First-principles data

monoclinic Hf0.5Zr0.5O2, space group P21/c, doped with dysprosium (18.8% of cation sites) and containing 4.69% compensating oxygen vacancies, fully relaxed Hf13Zr13Dy6O61 supercell, one special quasi-random structure / r2SCAN+rVV10 / average effective coordination number of O: 3.3 / mean bond distance of O to its bonded neighbours: 2.145 angstrom
amorphous SiO2 with 4.1 OH per nm², reaction O-H* + Mo(NtBu)2(NMe2)2 → O-Mo(NtBu)2(NMe2)* + HNMe2 (Mo(NtBu)2(NMe2)2 = bis(tert-butylimido)bis(dimethylamido)molybdenum) at a full inhibitor layer of trimethoxy(propyl)silane (bound by Si(nPr)(OMe)3 + H* → SiC5H13O2* + CH4O; 2.8 per nm²), 1.45 nm² cell / r2SCAN+rVV10 (remark: not checked against measurements; from a constrained structure, not a true saddle; one patch of a glass that a learned potential made; the slab has a lower form) / E_TS relative to the separated reactants: 4.09 eV / E_TS − E_IS, with the adsorbed state as initial state (IS): 4.91 eV
the reaction SiCl2OH* → SiCl2* + OH* on Si-terminated tetragonal WSi2(112) / harmonic transition-state theory on rev-vdW-DF2 (remark: this method missed its lab check on barriers; no saddle, as the path falls straight to the products) / log10 k_f(200 °C) in s⁻¹: 13.0 / log10 k_f(300 °C) in s⁻¹: 12.9 / log10 k_f(400 °C) in s⁻¹: 12.9 / log10 of the reverse rate constant in s⁻¹ at 300 °C, per site at unit coverages: 10.9
hexagonal lanthanum sesquioxide, Al_La center, M_tot = 0 μ_B at q = 0, M_tot = 1 μ_B at q = -1 / HSE (remark: depends on the cell's size; the host also self-traps holes; such values missed their lab check) / emission linewidth at 0 K for hole capture by the -1 charge state: 0.47 eV
perovskite BaTiO3 with 5 Zr for Ti in 8 formula units, one quasi-random cell, stress-free, space group Pm, pseudocubic axes a ≤ b ≤ c / DFT-LDA (remark: the same calculation in r2SCAN+rVV10 missed its lab check; functionals give different space groups; the cell is polar, so this may be a frozen ferroelectric's response) / frequency of the soft mode polarized along a: 115 cm^-1 / soft-mode frequency along the b axis: 107 cm^-1 / frequency of the soft mode polarized along c: 82 cm^-1 / fraction of the a-axis ionic permittivity due to the soft mode: 0.44 / fraction of the b-axis ionic permittivity due to the soft mode: 0.40 / Δε_soft/ε_ion along c: 0.11
hydrogenated amorphous silicon carbonitride (SiCN:H) with 39% H (modelled as Si36N22C28H54), reaction Si-CH3 + NH3 → Si-NH2 + CH4 of one molecule with one Si-CH3 bond, at one 1.87 Å bond picked as typical, with the attacked Si bonded to 2 N and 2 C, and the leaving C to 3 H and 1 Si at angles of 110°, 111° and 113° to the bond / r2SCAN+rVV10 (remark: this method missed its lab check on reaction energies; the glass is a bond-switching model) / reaction energy ΔE (from the isolated molecule and bare glass, byproduct released as gas, negative if favorable): -0.76 eV
MoO2Cl2 (dichlorodioxomolybdenum(VI)) [Cc, no. 9] / rev-vdW-DF2 (remark: has imaginary modes) / atomic volume: 21 Å³/atom
CuCl2(001), ligand transfer Cl* + Zn(C2H5)2 → C2H5* + ZnCl(C2H5), which hands C2H5 to a top Cu atom (originally bonded to 4 Cl), 1.67 nm² cell / r2SCAN+rVV10 (remark: this method missed its lab check on barriers; a barrierless path may exist; a higher saddle may lie on the way; a lower magnetic state may exist; a spin crossing wasn't calculated; its electronic state is in doubt) / forward activation barrier starting from the adsorbed reactant: 0.93 eV
H atom loss from gaseous HfHF2 to form HfF2 / CCSD(T)//ωB97X-D3(BJ) (remark: not checked against measurements; the spin-orbit correction may lower a closed shell slightly too much) / bond dissociation energy (BDE) at 0 K: 2.80 eV
Nb [Im-3m], O migration by the interstitial mechanism, path: the lowest for long-range travel / GGA-PBEsol (remark: this method makes the host too soft in shear; an unconfirmed saddle; this method missed its lab check) / migration barrier at a hydrostatic volumetric strain of -1.5%: 1.124 eV / migration barrier at a hydrostatic volumetric strain of +1.5%: 1.029 eV / E_m at -2% biaxial (110) in-plane strain, most favourable orientation: 1.118 eV / E_m at +2% biaxial (110) in-plane strain, most favourable orientation: 1.144 eV / E_m under [100] uniaxial stress at -1% strain (most favourable orientation): 1.090 eV / E_m under [100] uniaxial stress at +1% strain (most favourable orientation): 1.129 eV
Al(CH2CHCH2)Cl2 adsorbed on the Al/Ni-terminated NiAl(110) surface / r2SCAN+rVV10//rev-vdW-DF2 (remark: the same calculation in rev-vdW-DF2 missed its lab check) / ΔE_ads (negative for stable adsorption): -2.07 eV / formation energy (reference phases: Al(s), CH4(g), HCl(g), H2(g)): -0.53 eV
As-doped Si3Ge (P-4m2, 2.08% of Ge sites substituted, 2.5×10²⁰ cm⁻³), ordered alloy, neutral dopants in a periodic supercell, undoped r2SCAN lattice parameters, without SOC / TASK on r2SCAN geometries (remark: the same calculation in HSE06 missed its lab check) / electron effective mass from the plasma frequency (undoped host, rigid bands, same n): 0.448 m_0 / unscreened ħω_p (undoped host, rigid bands, same electron concentration): 0.880 eV
gas-phase dissociative electron attachment e⁻ + Ir(acac)2 → Ir(acac)⁻ + acac, acac: acetylacetonato / r2SCAN-D4//ωB97X-D3(BJ) (remark: not checked against measurements; a ground state's spin is unsure) / 0 K thermochemical threshold energy: 4.41 eV
BClBr⁻(g) → BBr⁻(g) + Cl(g) / ωB97M-V//ωB97X-D3(BJ) (remark: not checked against measurements) / D(0 K): 4.92 eV
InGaZnO4 (indium gallium zinc oxide) [P2/m, no. 10], nearest-neighbor Va_O–Si_Ga pair, ordered-cation model, O site with local environment Ga×1, In×3, mean 2.15 Å, N↑ − N↓ equivalent to 0 μB at q = +3 and 1 μB at q = +2 / HSE (remark: one charge is never the lowest (negative U); the pair isn't bound at some charges; such barriers missed their lab check, and real ones can be far lower) / ΔE_b for hole capture, q = +2 (classical, from potential energy curves along the configuration coordinate): 0.73 eV
gas-phase dissociative ionization e⁻ + ScCl2(NHMe) → ScCl(NHMe)⁺ + Cl + 2 e⁻ / B2GP-PLYP-D3(BJ)//ωB97X-D3(BJ) (remark: not checked against measurements) / 0 K thermochemical threshold energy: 11.59 eV
aluminum-doped 4H-SiC (P6_3mc) containing 1.3×10²¹ cm⁻³ of substitutional Al_C (2.78% of that sublattice), charge-neutral periodic doping, quasicubic site bonded to 4 silicon atoms, cell fixed to the undoped r2SCAN lattice, dopant site symmetry 3m, no spin-orbit interaction / r²SCAN (remark: not checked against measurements; another form is close in energy, and other methods may prefer it) / E_V(doped) − E_V(undoped) with the host cores aligned: -0.166 eV / remaining spectral weight at the top of the valence band: 78 % / Al-projected weight of the valence-band edge: 0.6 % / valence band edge spin splitting (minority minus majority): 0.015 eV / ΔE_CBM (doped minus undoped, host cores aligned): 0.081 eV / Bloch character retained by the conduction band edge: 94 %
isolated neutral Ba–Ba atom pair, best candidate found for the electronic ground state / scalar-relativistic r2SCAN / highest occupied molecular orbital (HOMO) energy at r = 2.4 Å: -2.62 eV / highest occupied molecular orbital (HOMO) energy at r = 2.6 Å: -2.55 eV / highest occupied molecular orbital (HOMO) energy at r = 2.8 Å: -2.55 eV / highest occupied molecular orbital (HOMO) energy at r = 3 Å: -2.59 eV / highest occupied molecular orbital (HOMO) energy at r = 3.25 Å: -2.58 eV
gas-phase dissociative ionization e⁻ + SeH(tBu) → SeH + tBu⁺ + 2 e⁻ / r2SCAN-D4//ωB97X-D3(BJ) (remark: not checked against measurements) / 0 K thermochemical threshold energy: 9.07 eV
BaGaGe [P63/mmc, no. 194] / r²SCAN / lattice parameter a: 4.321 angstrom / c lattice constant: 20.660 angstrom
3-atom Mo cluster on the Pt(111) surface, most favorable adsorption geometry found, cluster unreacted with the surface / GGA-PBEsol (remark: the same calculation in r2SCAN+rVV10 missed its lab check) / E_b/n relative to isolated adatoms (positive = attractive): 0.56 eV / reaction energy for cluster(N) → cluster(N−1) + isolated adatom, all adsorbed: 1.22 eV / energy per metal atom referenced to the bulk phase of the metal: 1.12 eV / energy released per atom on forming the adsorbed cluster from free gas-phase atoms (positive if exothermic): 6.00 eV
dissociation of adsorbed NH3 into adsorbed NH2 and H on Ru(0001) at an EtCp precoverage of 1.9 nm⁻², periodic surface cell of 1.59 square nanometres / rev-vdW-DF2 (remark: not checked against measurements) / surface reaction energy ΔE, each adsorbate in its own cell: -0.33 eV
α-Al2O3 [R-3c], Cu on Al's site, charge -1, spin 1/2, about C1 symmetry, nucleus: Cu with 6 O at 1.92 to 2.16 Å, part of the defect and with the most spin / PBEsol on HSE06 geometries (remark: transition-metal guests' couplings missed their lab check; the orbital term is left out, and may be large) / anisotropic part (A∥ − A_iso)/2 of the ⁶³Cu hyperfine interaction: 227 MHz
O interstitial in amorphous In-Ga-O (In:Ga = 1:2), site with a peroxo group for q = 0, binding Ga (1.95 Å) and In (2.20 Å) through one O, Ga (2.02 Å) and In (2.17 Å) through the other / HISS (remark: a learned potential made the glass; not checked against measurements, and a related check on crystals missed; a single hole may be bound too weakly; one site in one model) / E_CBM - E(-/0): 1.10 eV / E_CBM - E(2-/-): 1.94 eV / E(-/0) - E_VBM: 2.77 eV / E(2-/-) - E_VBM: 1.94 eV